According to DFT (r2SCAN), CaPtF6 (calcium hexafluoroplatinate) (R-3) has an electronic permittivity of 2.42, an ionic permittivity of 2.28, a refractive index of 1.55, a birefringence of 0.026, a reflectance below the gap of 0.047 and an electronic polarisability of 8.97 Å³ per formula unit.

According to r2SCAN+rVV10, NaI·2H2O (P-1) has a calculated least direct gap with spin-orbit coupling of 4.10 eV.